Calculated properties

1. lithium gallate (space group P4/mmm), +0.8% uniaxial strain parallel to [001]: DFT (LDA) m$_e$* 0.20 m_0
2. Sb2S3, sheet: DFT (PBE) lattice parameter a 3.852 Å, unit-cell edge length b 9.322 Å, mean distance to the closest neighbouring atom 2.516 Å, thickness d from the bottommost to the topmost atom 6.647 Å, minimum distance from Sb to its nearest neighbors 2.489 Å, distance from antimony to the furthest atom in its first coordination sphere 2.785 Å
3. titanium dioxide-II: PET-MAD-S 1.6 (machine-learned potential) frequency of the lowest Γ-point optical mode (negative values denote imaginary frequencies) 126.7 cm^-1
4. CdO$_6$Sc$_2$Sn (space group P$\bar{6}$m2), under 6 GPa pressure: MACE-MPA-0 (machine-learned potential) V/N 13.0 Å^3/atom